First-principles data

Crystal  System  Theory  C_Q(⁶⁹Ga) [MHz]  Voronoi spin population of the atom [electrons]
wurtzite GaN  V_{N}–Fe_{Ga}, charge +1, spin 5/2, about Cs symmetry, nucleus: Ga with 4 N at 1.94 to 1.97 Å, 3.18 Å from the atom with the most spin, mean of 2 alike  PBEsol on HSE06 geometries  7.93  0.014